DFT results

Calculations on Ti2SSe3 (Pm) (+1.5% uniaxial strain along [100]) with LDA yield a mean density of states in a window of roughly ±0.2 eV centred on EF of 0.272 states/eV per atom. With HSE06, we obtain for Ba2Cu2SSeTe (Cm) ((001) biaxial strain, ε = +1%) a unit cell dimension a of 12.79 Å, a cell length b of 4.340 Å, a c lattice constant of 7.917 Å, a mass density of 5.712 g/cm^3, an average nearest-neighbour interatomic distance of 2.639 Å and a shortest Ba–X distance (X in the first shell) of 3.010 Å. With N12, we obtain for half-Heusler BiHfRh an elastic stiffness c44 of 56.46 GPa, a polycrystalline Poisson's ratio ν (Hill average) of 0.315, a longitudinal sound speed in the polycrystalline material of 4.082 km/s, a shear sound speed (polycrystalline) of 2.123 km/s and a θD from the mean sound velocity of 255.6 K. With SOGGA, we obtain for L21 InMnPd2 ((001) biaxial strain, ε = +1.5%) a softest optical mode frequency at q = 0 (negative if unstable) of 119.4 cm⁻¹. Calculations on In2Ga2As3Sb (P3m1) (+0.5% biaxial strain in the (0001) plane) with LDA yield a volume of 26.5 Å³ per atom. With LDA, we obtain for AlMoTaTi (F-43m) a volume of 15.6 Å³ per atom. With HSE06, we obtain for cubic CsF3V a G_Hill of 38.78 GPa, a VRH-averaged elastic modulus E of 97.90 GPa, a maximum atom-resolved spin moment of 2.494 μB, a polycrystalline Poisson's ratio ν (Hill average) of 0.262, a longitudinal sound speed in the polycrystalline material of 4.874 km/s and a shear sound speed (polycrystalline) of 2.768 km/s. Calculations on MnNb2Ru (Fm-3m) with PBEsol (remark: doubtful) yield a mean density of states in a window of roughly ±0.2 eV centred on EF of 0.998 states/eV per atom. With PET-OMAD-S (machine-learned potential), we obtain for BCHfZr2 (C2/c) a shear sound speed (polycrystalline) of 3.194 km/s and a θD from the mean sound velocity of 419.1 K. With optPBE-vdW, we obtain for Pt4Zn3Al (I4/mmm) (remark: without LO-TO splitting) a highest-frequency Γ mode without LO–TO splitting of 286 cm⁻¹. Calculations on AgNO3 (R-3c) (+1.5% shear strain between [0001] and [11-20]) with mBEEF yield a strain energy Es of 0.072 meV per atom and a shear stress of 0.116 GPa. Calculations on CaO3 (Aea2) with PBEsol yield a softest optical mode frequency at q = 0 (negative if unstable) of 88.83 cm⁻¹, a mean electronic dielectric constant ε∞ of 3.281 and a n∞ (orientational average) of 1.811.